formula, symmetry, method, energy separation between the two highest valence bands [eV]
C₅H₅AgN₂O₄, C2/c, r²SCAN+rVV10, 0.00
CoZr₆Cl₁₅, Im3̄m, r²SCAN, 0.00
Ca(AsF₆)₂ (calcium hexafluoroarsenate), P4̄m2, r²SCAN+rVV10, 0.00
Ba₄AsPO, Cmcm, r²SCAN+rVV10, 0.00
BaThSb₂, R3̄m, r²SCAN+rVV10, 0.00
KNa₃WO₅, C2/m, r²SCAN, 0.00
TaOI₂Br, C2/m, r²SCAN+rVV10, 0.07
Cs2NaRhI6, Fm-3m, r²SCAN+rVV10, 0.00
LiPdO₂, P1̄, r²SCAN, 0.41
Rb₂ZnGeCl₆, R3̄, r²SCAN+rVV10, 1.37
K₇O₂IBr₂, I4/mmm, r²SCAN+rVV10, 0.00
ReAlGe, I4mm, r²SCAN, 0.98
LiScSeS, R3m, r²SCAN, 0.00
BaCuScS₃, Cmcm, r²SCAN, 0.10
TlSH, Cmcm, r²SCAN, 1.31
CaTa₂O(P₄O₁₃)(P₂O₇), C2/m, r²SCAN, 0.00
CsNaPtSb2, Cmcm, r²SCAN+rVV10, 0.58
K₂SbF₅ (potassium pentafluoroantimonate(III)), Cmcm, r²SCAN, 0.08
MgIn₆Cl₈, R3̄, r²SCAN+rVV10, 0.13
Ba₃TeS₂, P3̄m1, r²SCAN+rVV10, 0.00
CsLaMgBr₆, P3̄1c, r²SCAN+rVV10, 0.00
gamma-Na2B4O7, P-1, r²SCAN, 0.00
C₆H₇NO₅, P1̄, r²SCAN+rVV10, 0.00
Na₂TlGaSe₄, I4̄2m, r²SCAN+rVV10, 0.28
Ag₂PdF₄, P2₁/c, r²SCAN, 0.26
BiKrF₇, P2₁/c, r²SCAN+rVV10, 0.00
Li₅NAt₂, Immm, r²SCAN, 0.06
Tl₂InGaTe₄, I4̄2m, r²SCAN+rVV10, 0.50
KSn, I41/acd, r²SCAN, 0.24
CsYMgS₃, Cmcm, r²SCAN+rVV10, 0.00
RbNa₂AsO₄, I4̄2m, r²SCAN, 0.00
C₁₅H₁₅NO₆S, P1̄, r²SCAN+rVV10, 0.02